Calculated properties

Q: What does DFT-PBE give for the (100) TiVO4 surface (#65) (13.0 Å film)?
A: The mean distance to the nearest neighbour is 1.849 Å, the distance between the film's outermost nuclei is 12.79 Å and the shortest distance between two atoms is 1.751 Å.

Task: estimate the DFT-PBEsol result for the (100) surface of CaLi2 (I4/mmm) (13.3 Å film).
Answer: mean distance to the nearest neighbour 3.165 Å, distance between the film's outermost nuclei 11.72 Å and shortest distance between two atoms 2.997 Å

Q: What does DFT-PBEsol give for the (11-20) HfZrCN surface (#160) (6.5 Å film)?
A: The mean distance to the nearest neighbour is 2.133 Å, the distance between the film's outermost nuclei is 4.802 Å and the shortest distance between two atoms is 2.098 Å.

Task: estimate the PBE+D3(BJ) result for a sheet of Sn2NBr (Pmn21) (2 layers).
Answer: mean distance to the nearest neighbour 2.386 Å, height between the outermost atoms 19.50 Å and mean spacing of the layers 10.92 Å

Task: estimate the DFT-PBE result for the (110) surface of Mn (Fm-3m) (5.0 Å film) (remark: doubtful).
Answer: mean distance to the nearest neighbour 2.316 Å, distance between the film's outermost nuclei 3.334 Å and shortest distance between two atoms 2.316 Å

Q: What does PBE+D3(BJ) give for a two-dimensional (2D) nanosheet of ordered GaTe0.5Se0.5 (#164) (2 layers)?
A: The mean distance to the nearest neighbour is 2.513 Å, the height between the outermost atoms is 12.94 Å and the mean spacing of the layers is 7.914 Å.

Task: estimate the DFT-PBE result for a (111) film of Ag (about 10 Å thick, with Sn for the outermost Ag).
Answer: mean distance to the nearest neighbour 2.934 Å, height between the outermost atoms 7.620 Å and distance from a replaced site to the nearest atom of the rest of the film 3.107 Å

Task: estimate the DFT-PBEsol result for the (10-10) wurtzite AlP surface (#186) (16.7 Å film).
Answer: mean distance to the nearest neighbour 2.342 Å, distance between the film's outermost nuclei 14.92 Å and shortest distance between two atoms 2.257 Å

Q: What does DFT-PBEsol give for the (11-20) ordered Mg0.25Cd0.5Zn0.25S surface (#156) (8.0 Å film)?
A: The mean distance to the nearest neighbour is 2.376 Å, the distance between the film's outermost nuclei is 6.561 Å and the shortest distance between two atoms is 2.244 Å.

Q: What does DFT-PBEsol give for the (100) ordered W0.5Mo0.5Si2 surface (#12) (15.7 Å film)?
A: The mean distance to the nearest neighbour is 2.560 Å, the distance between the film's outermost nuclei is 14.16 Å and the shortest distance between two atoms is 2.511 Å.

Q: What does DFT-PBE give for the (11-20) ordered CdS0.6Se0.4 surface (#160) (8.5 Å film)?
A: The mean distance to the nearest neighbour is 2.539 Å, the distance between the film's outermost nuclei is 7.077 Å and the shortest distance between two atoms is 2.493 Å.

Task: estimate the DFT-PBEsol result for the (001) AuIn4 surface (#68) (9.6 Å film).
Answer: mean distance to the nearest neighbour 2.773 Å, distance between the film's outermost nuclei 8.216 Å and shortest distance between two atoms 2.736 Å

Task: estimate the DFT-PBEsol result for the (010) AuCuSn2 surface (#58) (14.6 Å film).
Answer: mean distance to the nearest neighbour 2.659 Å, distance between the film's outermost nuclei 12.93 Å and shortest distance between two atoms 2.600 Å

Task: estimate the DFT-r2SCAN result for the (010) TaVO5 surface (#11) (7.5 Å film).
Answer: mean distance to the nearest neighbour 1.759 Å, distance between the film's outermost nuclei 6.199 Å and shortest distance between two atoms 1.592 Å

Task: estimate the DFT-PBEsol result for the (001) Mn2CoO3 surface (#71) (4.5 Å film).
Answer: mean distance to the nearest neighbour 2.084 Å, distance between the film's outermost nuclei 2.902 Å and shortest distance between two atoms 2.068 Å

Q: What does DFT-PBE give for the (100) surface of Zn3O2S (Imm2) (3.5 Å film)?
A: The mean distance to the nearest neighbour is 1.954 Å, the distance between the film's outermost nuclei is 3.275 Å and the shortest distance between two atoms is 1.890 Å.